Task: estimate the r2SCAN on r2SCAN+rVV10 geometries result for a surface O atom (bonded to 2 Al, and to Sb of the adsorbate; accepting an H bond from O; 0.1 Å above the adsorbate-free surface's top heavy atom) beside the adsorbed product of the step O-H* + Sb(NMe2)3 → O-Sb(NMe2)2* + HNMe2 on hydroxylated α-Al$_2$O$_3$(0001) termination with 15.3 μ-OH/nm² (adsorption density 0.73 nm⁻²) (remark: the product may have lower forms).
Answer: Bader effective charge of oxygen in the ground state -1.45 e

Q: What does RPBE ΔSCF on r2SCAN+rVV10 geometries give for a C atom (in C8H20N2Si; bonded to 2 H, N and C; C-N 1.50 Å, C-C 1.52 Å; one of 2 alike) of reacted SiH2(NEt2)2 (split into C8H20N2Si (on O and Ru) and 2 × H (on Ru)) on O(2×2)/Ru(0001) surface with hcp-site O at 1/4 ML coverage (adsorption density 0.57 nm⁻²) (remark: not checked against measurements; other products may be lower)?
A: The core-level C 1s binding-energy shift (relative to C bonded to 2 H, N and C in gaseous SiH2(NEt2)2, after adding the adsorbate-free surface's work function) is -0.65 eV.

Task: estimate the result of a collision-limit estimate on ωB97M(2)//PBE0-D3(BJ) with Lindemann falloff for the gas-phase reaction CH3CH2NCH2 → C2H5 + CH2N (remark: not checked against measurements).
Answer: log10 of an upper bound on the rate constant in s⁻¹ at 300 °C, in 100 Pa of N$_2$ -9.2

Task: estimate the transition-state theory with Eckart tunneling on PW6B95-D3(BJ)//ωB97X-D3(BJ) result for the gas-phase oxidative addition Rh(MeCp) + CH3OH → RhH(CH3O)(MeCp) (remark: the same calculation in ωB97M-V missed its lab check on rates; needs a change of spin, so may be far slower; another path, which needs no crossing of spins, may set the rate; may be far slower at low pressure).
Answer: log10(k$_∞$/cm³ molecule⁻¹ s⁻¹) at 100 °C on the singlet surface -16.5, log10(k$_∞$/cm³ molecule⁻¹ s⁻¹) at 200 °C on the singlet surface -16.3, log10(k$_∞$/cm³ molecule⁻¹ s⁻¹) at 300 °C on the singlet surface -16.1 and log10(k$_∞$/cm³ molecule⁻¹ s⁻¹) at 400 °C on the singlet surface -16.0

Task: estimate the HSE result for Pd on Zr's site in monoclinic ZrO2 (P21/c) (charge +1, spin 1/2, about C1 symmetry, nucleus: Zr with 7 O at 2.03 to 2.39 Å, 2.39 Å from the atom with the most spin) (remark: a lower, rearranged state exists).
Answer: net unpaired spin inside the atomic Voronoi polyhedron -0.009 electrons, atomic s spin population ρ$_s$ (PAW sphere) -0.002 electrons, PAW-sphere p spin population of the atom -0.001 electrons and d contribution to the site's PAW-sphere spin magnetisation -0.006 electrons

Task: estimate the LDA result for perovskite-type BaZrO$_3$ in which zinc replaces 1 of the barium atoms in 8 formula units (stress-free, space group P1, pseudocubic axes a ≤ b ≤ c) (remark: not checked against measurements; includes local shifts around the defects).
Answer: site-averaged Zr polar displacement δ$_a$ 0.012 Å, avg. Zr polar shift ∥ b 0.045 Å and mean Zr polar displacement ⟨u$_c$⟩ 0.061 Å

Task: estimate the r²SCAN result for the (Sn$_{\mathrm{Si}}$–S$_{\mathrm{O}}$) defect complex in α-quartz silica (P3$_2$21, no. 154) (most stable geometry for each charge state) (remark: not checked against measurements).
Answer: ε(0/1+) − E$_v$ 0.62 eV, linear pressure coefficient of ε(+1/0) − E$_{VBM}$ 93 meV/GPa and d[E$_C$ − ε(+1/0)]/dP 0 meV/GPa

Task: estimate the r²SCAN result for an In atom (bonded to 6 O; to 5 O without the defect; 2.66 Å from the defect) at interstitial H (charge +1; as a hydroxyl; nearest metals Zn at 2.3 Å, Zn at 2.5 Å, In at 2.7 Å, In at 2.7 Å and In at 2.7 Å) in amorphous In-Zn oxide (In:Zn = 1:2) (remark: such values missed their lab check, which had only other elements; a learned potential made the glass).
Answer: indium-115 quadrupolar coupling C_Q 286 MHz and electric field gradient asymmetry parameter 0.61

Task: estimate the r²SCAN result for Mo at the Σ5(001) twist GB in fcc Rh (1.38 at/nm² of solute) (remark: this method missed its lab check).
Answer: minimum segregation energy over all sites, relative to the most stable bulk Rh site (negative if bound) -0.16 eV

Q: What does r2SCAN ΔSCF give for a Ta atom (bonded to 6 N at 1.78 to 2.54 Å; bonded to the added N; in the electrode's outer plane) at interstitial N (2.0 Å into the amorphous SiO2 from the electrode's outer plane) in a stack of TaN(001)–amorphous SiO$_2$–TaN(001) junction with O added at an areal density of 4.0 nm⁻² (remark: atoms' shifts narrowly missed their lab check; one small model of the interface; atoms move off their sites)?
A: The Ta 4f BE shift vs. TaF$_5$(g) (solid from E$_F$, gas from E$_{vac}$) is -11.62 eV and the ΔBE of Ta 4f (reference: mean line inside the electrode, defect absent) is 0.20 eV.

Q: What does r2SCAN on HSE06 geometries give for the (H$_{\mathrm{i}}$–Ba$_{\mathrm{Hf}}$) defect complex in m-hafnia (charge 0, spin 1/2, about C1 symmetry, nucleus: Ba with 8 O at 2.39 to 3.22 Å and 1 H at 2.95 Å, part of the defect, 4.43 Å from the atom with the most spin) (remark: this charge is never the stable one; the isotropic part lacks core polarization)?
A: The isotropic ¹³⁷Ba hyperfine coupling a is 93.4 MHz and the anisotropic ¹³⁷Ba hyperfine parameter b (A∥ = a + 2b) is 29.4 MHz.

Task: estimate the PBEsol + Landauer transport result for Mg substituting for Al at the Σ5 (310)[001] symmetric tilt grain boundary in θ-CuAl2 (1.1 solute atoms per nm²) (remark: the same calculation in r2SCAN missed its lab check on pure metals' clean boundaries; may include another fault beside the boundary; may not be converged).
Answer: solute-induced increase in specific grain boundary resistance 0.048 fΩ m², RA 0.495 fΩ m², R̄ 32.2 % and Landauer conductance per unit cross-sectional area 0.6491 ×10¹⁵ S/m²

Task: estimate the r2SCAN + T-matrix and Boltzmann transport result for I on Ge's site in diamond-cubic Ge (Fd-3m) (charge +1, no free-carrier scattering) (remark: this method missed its lab check on dopants that give free carriers; rough, as its electronic state depends on the k-points; sensitive to a small gap between the defect's levels).
Answer: κ$_L$ at room temperature with 1 × 10¹⁷ defects/cm³ 60.2 W/m-K, phonon heat conductivity for 1 × 10¹⁸ defects per cubic centimetre at room temperature 58.3 W/m-K, lattice heat conductivity for 1 × 10¹⁹ defects per cubic centimeter at room temperature 48.4 W/m-K and k$_{ph}$ (300 K, defect conc. 1e20 cm⁻³) 26.4 W/m-K

Task: estimate the r²SCAN result for an O vacancy adjacent to the Si(001)/SiO$_2$ interface in model 3 (0.1 Å into the amorphous SiO2 from interface 1, total charge +1, reaction: Si-H-Si → Si-Si + H on a nearby anion) (remark: one path at one site in one model; more than one step, with one saddle converged; only H's modes are counted; not checked against measurements).
Answer: ZPE correction to the forward barrier (H) -0.100 eV, ΔE$_{ZPE}$‡ (forward, D) -0.070 eV, ΔZPE‡_rev (H) -0.181 eV, ZPVE correction to the reverse reaction barrier with D -0.128 eV, ΔE$_{ZPE}$ (reaction, H) 0.081 eV and zero-point energy correction to the reaction energy, with deuterium 0.058 eV

Q: What does ωB97M-V//ωB97X-D3(BJ) give for the post-reaction complex for the gas-phase ligand metathesis Al(CH$_3$)$_2$Cl + SiF$_4$ → Al(CH$_3$)ClF + SiF$_3$CH$_3$ (multiplicity = 1) (remark: not checked against measurements)?
A: The 298 K enthalpy referenced to the isolated reactants is -111.4 kJ mol⁻¹.

Task: estimate the r2SCAN+rVV10 result for the etch step I2(g) → I (held as an anion, near the surface but with no covalent bond to it) + I (on a further Si), with the surface's Si-Si parted, and Si-H formed (the first reaction of I2 near the Si-Si back bond of (*Si)SiI3; once the site has reacted with 2 HI) on Si(100)-(2×1), with one H on each dimer atom (1.18 nm² cell) (remark: the saddle covers only part of the step).
Answer: vibrational zero-point correction to ΔE‡ with respect to the pre-reaction adsorption complex 0.00 eV and zero-point energy correction to the TS energy with respect to the isolated reactants 0.01 eV